Calculated properties

With r²SCAN with spin–orbit coupling, we obtain for ordered AgInTe$_{0.5}$Se$_{1.5}$ (C2, no. 5) (remark: The undoped crystal's own electrons and holes change the coefficient by 10 μV/K or more up to 10¹⁸ per cm³ at 600 K and up to 10¹⁹ at 900 K, and the second set's often at heavier doping and lower temperature too. Those values, of which some even have their sign reversed, hang on the gap, and on giving electrons and holes the same relaxation time. r2SCAN usually makes a gap too narrow. HSE06 gives these bands a gap of 0.85 eV) a σ/τ (no doping, third principal direction, T = 300 K) of 0.00057 ×10¹⁸ per Ω m s, a σ/τ (no doping, third principal direction, T = 600 K) of 0.069 ×10¹⁸ per Ω m s and a σ/τ (no doping, third principal direction, T = 900 K) of 0.44 ×10¹⁸ per Ω m s.
With r²SCAN, we obtain for Ti3O3N2 (Cmcm) a dω_max/dP of 4.9 cm-1/GPa, a mode Grüneisen parameter of the highest-frequency phonon of 1.27, a min. Grüneisen γ (modes ≥ 50 cm-1) of -2.0 and a bulk modulus of 195 GPa.
With r²SCAN, we obtain for B$_{4}$Ca$_{2}$Rh$_{5}$ (Fmmm, no. 69) an rms displacement of B along the a axis at 298 K of 0.077 Å, an RMS atomic displacement (B, b axis, 298 K) of 0.089 Å and an rms displacement of B along c at 298 K of 0.071 Å.
Calculations on BaN$_{10}$Si$_{7}$ (Pc, no. 7) (at 600 K) with r²SCAN yield a frequency ω at which the normalized cumulative κ$_{L}$ reaches 50% of 181 cm^-1 and a frequency ω at which the normalized cumulative κ$_{L}$ reaches 90% of 548 cm^-1.
Calculations on SnTe$_{4}$Y$_{2}$ (C2/m, no. 12) with r²SCAN and r²SCAN+rVV10 yield a highest LO frequency of the IR-active modes of 196 cm^-1.
With r²SCAN, we obtain for O$_{2}$SSr$_{2}$TeZn$_{2}$ (P3m1, no. 156) an ordinary index of refraction n$_{o}$ (E ⊥ c) of 2.316 and a n (E ∥ c) of 2.057.
Calculations on Mo$_{2}$N$_{6}$Sr$_{3}$ (Imm2, no. 44) with r²SCAN with spin–orbit coupling (remark: The undoped crystal's own electrons and holes change the coefficient by 10 μV/K or more up to 10¹⁸ per cm³ at 900 K, and the second set's often at heavier doping and lower temperature too. Those values hang on the gap, and on giving electrons and holes the same relaxation time. r2SCAN usually makes a gap too narrow. HSE06 gives these bands a gap of 2.00 eV) yield a carrier concentration n = p in the undoped material at 900 K of 4.9e+16 cm⁻³.
Calculations on 6H-perovskite Ba$_{3}$O$_{9}$Ru$_{2}$Zn with r²SCAN and HSE06 yield a static dielectric constant of 21.3.